Simulation summary

rev-vdW-DF2 gives HfCp2Cl2 adsorbed on Hf/N-terminated HfN(100) a d_min(Cl–Hf), adsorbate Cl to surface Hf of 2.64 Å, a maximum Hf–C bond distance in the adsorbate of 2.53 Å, a longest C–C bond in the adsorbed species of 1.43 Å and an intramolecular Hf–Cl bond length of the adsorbed species of 2.58 Å.